{"formula": "β-brass (ZnCu)", "sg": "Pm3̄m, cubic", "xc": "PBE", "calculated density [g/cc]": 8.191, "average nearest-neighbour interatomic distance [angstrom]": 2.570, "lattice parameter along the a axis [angstrom]": 2.968, "average distance from the Cu site to its 8 nearest neighbors [angstrom]": 2.570, "experimental value": "density 8.32 g/cm³ (zhanghengite, calculated from X-ray cell), a = 2.951 Å (CsCl type (B2))"}